S-substituted polar orthorhombic Hf₀.₅Zr₀.₅O₂ (Pca2_1) with S on 1.56% of the anion sites, stress-free, one quasi-random Hf16Zr16O63S cell by r²SCAN+rVV10 → effective coordination number of Hf 6.7, mean bond length of Hf 2.136 Å, effective coordination number of Zr 6.7, mean bond length of Zr 2.152 Å, effective coordination number of O 3.4, mean bond length of O 2.141 Å